crystal; symmetry; method; result
yttrium oxide bromide (YOBr); R-3m; r2SCAN+rVV10 shifted to the HSE06 gap; "index of refraction at 589 nm for light polarized perpendicular to the c-axis 1.97; refractive index nc at 589 nm 1.98"
Li(NH3)At; P21; r2SCAN shifted to the HSE06 gap + spin-orbit coupling; "real part of the refractive index for E ∥ b at 589 nm 1.84; refractive index at 589 nm normal to the ab plane 1.88; index of refraction along a at a wavelength of 589 nm 1.90"
Ra2BiI; R-3m; r2SCAN shifted to the HSE06 gap + spin-orbit coupling; "index of refraction at 589 nm for light polarized perpendicular to the c-axis 2.53; refractive index nc at 589 nm 2.96"
Rb2MnTeO6; P-31c; r2SCAN+U shifted to the HSE06 gap; "index of refraction at 589 nm for light polarized perpendicular to the c-axis 2.03; refractive index nc at 589 nm 1.89"